Calculated properties

HSE06 gives CrLu₂H₆ in No. 225 a computed smallest direct band-gap energy Eg,dir of 1.66 eV and a computed band gap in the presence of spin-orbit coupling of 1.53 eV.
r2SCAN predicts that Pt₃Rh₂V₃ in No. 71 has a mean V Bader volume of 9.5 Å3, a mean Rh Bader volume of 14.9 Å3 and a mean Pt Bader volume of 18.3 Å3.
r2SCAN predicts that MoTa₃ in No. 71 has an occupation n_5d per Ta atom of 4.0, a normalized first moment of the occupied Ta 5d projected density of states about EF of -1.95 eV, an occupation n_4d per Mo atom of 5.4 and a normalized first moment of the occupied Mo 4d projected density of states about EF of -1.99 eV.
r2SCAN gives Ni₇Hf in No. 225 an occupation n_5d per Hf atom of 3.4, a normalized first moment of the occupied Hf 5d projected density of states about EF of -3.53 eV, an occupation n_3d per Ni atom of 8.8 and a normalized first moment of the occupied Ni 3d projected density of states about EF of -2.13 eV.
r2SCAN predicts that BiZn₂Sr₅ in No. 140 has a m(Bi) of 0.03 μB.
r2SCAN gives BiSnIn₅ in No. 123 an In 5s PDOS at EF (states/eV/In atom) of 0.14, an In 5p PDOS at EF (states/eV/In atom) of 0.26, a Sn 5s PDOS at EF (states/eV/Sn atom) of 0.064, a Sn 5p PDOS at EF (states/eV/Sn atom) of 0.52, a Bi 6s PDOS at EF (states/eV/Bi atom) of 0.039 and a Bi 6p PDOS at EF (states/eV/Bi atom) of 0.55.
r2SCAN predicts that Ni₃MgP₂ in No. 12 has an occupation n_3d per Ni atom of 8.9, a normalized first moment of the occupied Ni 3d projected density of states about EF of -2.54 eV, an occupation n_3p per P atom of 4.1 and a normalized first moment of the occupied P 3p projected density of states about EF of -5.15 eV.
r2SCAN gives Ba₃Te₂O₉ in No. 194 an electron DOS effective mass of 0.49 m0, a Nc at 300 K of 8.6e+18 per cm³, an energy of the next conduction band above the lowest one of 0.45 eV, a mh* of 3.0 m0, a valence-band density-of-states effective mass of 2.9 m0 and a valence band effective density of states Nv at 300 K of 1.3e+20 per cm³.